Calculated properties

1. B20 CrSi, (001)-oriented surface, slab thickness = 9.1 Å: DFT-PBEsol (remark: doubtful) surface energy 2.54 J m-2